Simulation summary

[DFT (PBE)] rock-salt BaTe in Fm-3m: volumetric mass density = 4.992 g/cm³, ⟨dNN⟩ = 3.532 angstrom, unit cell dimension a = 7.064 angstrom, ⟨d⟩ from the Ba site to its 6 NNs = 3.532 angstrom; vs lab value: density = 5.13 g/cm³ (298 K), a = 7 Å (cF8)
[LDA (VWN)] hexagonal Mg2Ni: DOS within ~0.4 eV of EF = 0.500 states/eV per atom
[MACE-MPA-0 (machine-learned potential)] TaNbMo3Mn in R3m (remark: without LO-TO splitting): highest optical phonon frequency at Γ = 226 1/cm
[r2SCAN meta-GGA] AgBaLaTeO6 in F-43m: volumetric mass density = 6.905 g/cm³, ⟨dNN⟩ = 2.161 angstrom, unit cell dimension a = 8.361 angstrom, ⟨d⟩ from the Ag site to its 6 NNs = 2.263 angstrom